Within r2SCAN ΔSCF on r2SCAN+rVV10 geometries, a C atom (in C5H10O2; bonded to 3 H and C; one of 3 alike) of reacted tBuCOOH (turned into C6H13O2 (with CH3 from the slab, on Si)) on α-cristobalite SiO2(101) with 2.4 OSiMe3 and 2.4 OH per nm² (coverage 0.61 per nm²) (remark: not checked against measurements; one of several forms of this termination; other products may be lower) is found to have a core-level C 1s binding-energy shift (relative to C bonded to 3 H and C in gaseous tBuCOOH, a mean over 3 such atoms) of -0.75 eV, an initial-state part of the C 1s shift (relative to C bonded to 3 H and C in gaseous tBuCOOH, a mean over 3 such atoms) of -0.05 eV and a final-state (screening) part of the C 1s shift (relative to C bonded to 3 H and C in gaseous tBuCOOH, a mean over 3 such atoms) of -0.70 eV.